First-principles data

stannite-type Cu2CdSiTe4 / r2SCAN+rVV10 / vibrational free energy F_vib at T = 50 K: 25 meV atom⁻¹ / vibrational free energy F_vib at T = 100 K: 19 meV atom⁻¹ / vibrational free energy F_vib at T = 200 K: -7 meV atom⁻¹ / vibrational free energy F_vib at T = 298 K: -43 meV atom⁻¹ / vibrational free energy F_vib at T = 600 K: -199 meV atom⁻¹ / vibrational free energy F_vib at T = 1000 K: -464 meV atom⁻¹